First-principles data

- perovskite SrTiO3 with 4 Ca for Sr in 8 formula units, one quasi-random cell, (001) film at -3% biaxial strain, space group P42mc: r2SCAN+rVV10 (remark: not checked against measurements; for one orientation of the dopants) mean of the two in-plane principal stresses (tension taken as positive) -6.1 GPa